Si(111) with a monolayer of H (one on each outermost Si atom), etch step (*Si)3Si• + HBr(g) → (*Si)3SiBr + H(g) (the dangling bond taking Br from HBr), periodic slab with a lateral area of 1.15 nm²; HSE06-D3(BJ)//r2SCAN+rVV10 (remark: this method missed its lab check on barriers; semilocal DFT tends to lower or remove radicals' barriers); E_act (adsorbed reactants → TS): 0.57 eV; ΔE_TS vs. isolated reactants: 0.27 eV; activation energy of the reverse reaction starting from the adsorbed products: 0.16 eV; overall activation energy (maximum energy rise from any state to any later state, desorption included): 0.57 eV
Ge(110), with one H on each top Ge atom, etch step (*Ge)(*GeH)2GeH + HCl(g) → (*Ge)(*GeH)2GeCl + H2(g) (HCl replacing H), 1.36 nm² cell; r2SCAN+rVV10 (remark: this method missed its lab check on barriers); E_act (adsorbed reactants → TS): 1.31 eV; ΔE_TS vs. isolated reactants: 1.16 eV